r2SCAN on HSE06 geometries gives Mg on Sn's site in rutile SnO2 [P42/mnm] (charge +1, spin 3/2, about Cs symmetry, nucleus: Sn with 6 O at 2.06 to 2.10 Å, 4.26 Å from the atom with the most spin, mean of 2 alike) (remark: a lower, rearranged state exists; the ground state is unsure; the isotropic part lacks core polarization) an isotropic component of the tin-119 hyperfine tensor of 11.9 MHz and an anisotropic ¹¹⁹Sn hyperfine coupling constant b (A∥ = a + 2b) of -0.31 MHz.